We ran r²SCAN+rVV10 on SiCl4 on β-Si3N4(0001) terminated by 6.0 Si-H plus 6.0 NH per nm² (undissociated, 0.67 molecules/nm²) and found that its deformation energy of the surface is 0.00 eV, its deformation energy of the adsorbate is 0.00 eV, its interaction energy of the deformed adsorbate and surface is -0.38 eV, its nonlocal dispersion term of the adsorption energy is -0.28 eV, its zero-point energy change on adsorption is 0.01 eV and its highest harmonic wavenumber of the adsorbate is 616 cm-1. When e + GaHI → I + GaH+ + 2e (dissociative ionization, gas phase) is calculated with CCSD(T)//ωB97X-D3(BJ) (remark: not checked against measurements), the thermochemical threshold energy at 0 K is 10.10 eV. When a Ga atom (neighbours O at 1.84, 1.84 and 1.94 Å; nearest metal Ga at 3.01 Å; 1.75 Å from the defect) with the most spin in its sphere at an O vacancy (charge +1; the missing O was bonded to 3 Ga; nearest metals Ga at 1.8 Å, Ga at 1.9 Å, Ga at 2.9 Å, Zn at 3.7 Å and Ga at 3.7 Å) in amorphous oxide of Ga and Zn in the atomic ratio 5:1 is calculated with r2SCAN (remark: not checked against measurements; a learned potential made the glass; this method's Ga and In couplings were 30 to 70% too small in two measured radicals; the isotropic part lacks core polarization; this form is never the stable one in HSE06), the isotropic ⁶⁹Ga hyperfine coupling is 3092 MHz, the principal ⁶⁹Ga hyperfine value (smallest in size) is 3016 MHz, the principal ⁶⁹Ga hyperfine value (middle in size) is 3017 MHz and the principal ⁶⁹Ga hyperfine value (largest in size) is 3243 MHz. We ran LAK on r²SCAN geometries on the 24 Zn atoms in amorphous InGaZnO_x (In/Ga/Zn molar ratio 3/1/2) (pristine, quenched model 4) (remark: such values missed their lab check; a learned potential made the glass) and found that its mean size of the quadrupole coupling C_Q of ⁶⁷Zn (over all) is 21.2 MHz, its mean size of the quadrupole coupling C_Q of ⁶⁷Zn (over the 18 bonded to 4 O) is 21.6 MHz and its mean size of the quadrupole coupling C_Q of ⁶⁷Zn (over the 6 bonded to 5 O) is 20.0 MHz. When a slab model of the tetragonal HfO2 (101) surface (P42/nmc, free-standing, 6 cation layers) (Miller indices referred to a 3.6 × 3.6 × 5.2 Å cell, clean surface) is calculated with r²SCAN+rVV10 (remark: not checked against measurements), the surface energy (mean of both faces) is 1.56 J/m2, the energy relative to the bulk monoclinic (P21/c) phase is 490.1 meV per cation, the energy of the crystal that it was cut from relative to the bulk monoclinic (P21/c) phase is 127.8 meV per cation and the magnitude of the difference between its faces' vacuum levels is 0.00 eV. We ran r2SCAN on a Ge_Si-H_i pair in Si (elemental silicon) (charge -1, C3v symmetry, local vibrational mode: the highest of 2, mainly a stretch of Si-H) (remark: rough, as the stretch pulls hard on its neighbours) and found that its isotope shift of the harmonic wavenumber (D in place of the defect's H) is -370.2 cm-1 and its harmonic H/D wavenumber ratio (D in place of the defect's H) is 1.398. We ran ωB97X-D3(BJ) on gaseous IrOF3 (name: trifluorooxoiridium) and found that its Hirshfeld charge on the Ir atom is 0.70 e, its Hirshfeld charge on the O atom is -0.09 e, its least positive Hirshfeld charge on one F atom is -0.21 e and its most positive Hirshfeld charge on one F atom is -0.18 e. When H-adatom-decorated Fe_Mo in isolated 1L 2H-MoS2 is calculated with dielectric-dependent range-separated hybrid r²SCAN, the most stable charge with Fermi level in mid gap is 0.00 e, the highest stable charge is 1 e and the lowest stable charge is -1 e. When the reaction [C8H10O2Si]H* + RuO4 → [C8H10O2Si]ORuO2(OH)* at a full inhibitor layer of trimethoxy(phenyl)silane (bound by SiPh(OMe)3 + H* → SiC8H11O2* + CH4O; 2.1 per nm²), less one molecule per cell, on amorphous SiO2 with 4.1×10¹⁴ OH/cm² (surface cell area 1.45 nm², p = 10 Pa) is calculated with transition-state theory on optB88-vdW//r²SCAN+rVV10 (remark: not checked against measurements; a lower path may exist; one patch of a glass that a learned potential made; the reference layer relaxed to a lower form; the slab has a lower form; with estimated vibrations), the Arrhenius activation energy of the reaction from the adsorbed state (250 °C) is 0.98 eV, the log10 of the rate constant of the reaction from the adsorbed state in s⁻¹ (250 °C) is 2.2, the log10 of the reverse rate constant in s⁻¹ (250 °C) is -4.3 and the log10 of the reaction probability per collision (250 °C) is -7.8. When 180° domain wall on (010) in ferroelectric orthorhombic Pca2_1 Hf0.5Zr0.5O2 with N substituted for O at the wall (with the tetragonal pattern reversed and the polar layers in register, which is locally Pbca, cations ordered in planes that alternate along c, charge -1, defect at (0.25, 0.75, 0.25) of the non-polar parent's cell, 3-fold O site, one defect per 53 Å² of wall) is calculated with HSE06 on r²SCAN+rVV10 geometries (remark: not checked against measurements; uncorrected for its images' field, which can attract the wall), the binding energy to the wall (positive if they attract) is 0.054 eV and the size of its energy difference between the two domains is 0.000 eV. When L12 Ni3Ge in Pm-3m is calculated with PBEsol + Boltzmann transport with electron-phonon scattering (remark: the same calculation in r2SCAN missed its lab check), the phonon-limited resistivity at 295 K is 35.1 μΩ cm and the electron mean free path at 295 K, as ρλ over the phonon-limited resistivity is 7.89 nm. We ran ωB97M-V//ωB97X-D3(BJ) on gaseous Co2(CO)8 (name: dicobalt octacarbonyl) (remark: the double hybrid and the other functionals disagree) and found that its vertical ionization energy is 7.61 eV. When the point defect O_As in GaAs (gallium monoarsenide) (charge 0, spin 1/2, about C3v symmetry, nucleus: Ga with 3 As at 2.46 Å, with the most spin) is calculated with HSE06 (remark: this charge is never the stable one), the net spin on the atom (in its Voronoi cell) is 0.387 electrons, the net s spin on the atom (in its PAW sphere) is 0.110 electrons, the net p spin on the atom (in its PAW sphere) is 0.187 electrons and the net d spin on the atom (in its PAW sphere) is -0.002 electrons. We ran LAK on r²SCAN geometries on an O atom (bonded to 2 In and 1 Ga; 2.60 Å from the defect) at interstitial H (charge +1; as a hydroxyl; nearest metals Ga at 2.5 Å, In at 2.7 Å, Zn at 3.0 Å, In at 3.2 Å and Ga at 3.6 Å) in a-InGaZnO4 (cooling rate 270 K/ps) (remark: such values missed their lab check; a learned potential made the glass) and found that its quadrupole coupling C_Q of ¹⁷O is 4.80 MHz. We ran transition-state theory on HSE06-D3(BJ)//r²SCAN+rVV10 on the reaction Cl* + H* → HCl(g) (recombinative desorption) at two top atoms that surface each other across a trough (Si-Cl and Ge-H) on otherwise H-covered Si(110) (1.25 nm² cell) (remark: r2SCAN+rVV10 missed its lab check on barriers; the products lie above the transition state) and found that its log10 of the rate constant of crossing the barrier in s⁻¹ (400 °C) is -5.9, its log10 of the rate constant of crossing the barrier in s⁻¹ (600 °C) is -1.3, its log10 of the rate constant of crossing the barrier in s⁻¹ (800 °C) is 1.6 and its log10 of the rate constant of crossing the barrier in s⁻¹ (1000 °C) is 3.6. When the reaction TiCp2* + H* → Ti(Cp)* + CpH* on Si-terminated C54-TiSi2(111) is calculated with optB88-vdW//rev-vdW-DF2 (remark: this method puts whole depositions too far uphill), the reaction energy (each species adsorbed separately) is -0.60 eV.